{"compound": "Nb2VTaSe10", "space_group": "Pm, no. 6", "method": "DFT-r2SCAN", "remark": "doubtful: it includes the strain energy of another functional's geometry", "E_form [eV per atom]": -0.50}
{"compound": "Sn4Pb4S4TeSe3", "space_group": "R3m, no. 160", "method": "DFT-PBE", "E_form [eV per atom]": -0.52}
{"compound": "MgVAsO6", "space_group": "Cm", "method": "SCAN", "remark": "doubtful: it includes the strain energy of another functional's geometry", "E_form [eV per atom]": -2.19}
{"compound": "AlInCu2O4", "space_group": "P-3m1, no. 164", "method": "DFT-r2SCAN", "E_form [eV per atom]": -1.70}